First-principles data

## monoclinic zirconium(IV) oxide, substitutional N impurity at the O site neighboring F at an interstitial site, charge -1, spin 1/2, on the O site with 3 Zr at a mean 2.09 Å, about C1 symmetry, nucleus: Zr with 6 O at 2.05 to 2.32 Å and 1 N at 2.18 Å, 2.18 Å from the atom with the most spin
PBEsol on HSE06 geometries results
remark: this charge is never the stable one
quadrupolar coupling constant of ⁹¹Zr: -32.9 MHz
spin density integrated over the atom's Voronoi cell: -0.006 electrons

## HfZrO4 in Pc, Pt on Hf's site, polar orthorhombic phase, Hf and Zr in alternate (001) planes, charge -1, spin 1/2, about C1 symmetry, nucleus: Zr with 7 O at 2.03 to 2.28 Å, 3.22 Å from the atom with the most spin
HSE06 results
remark: not checked against measurements
quadrupolar coupling constant of ⁹¹Zr: -32.7 MHz
η_EFG: 0.76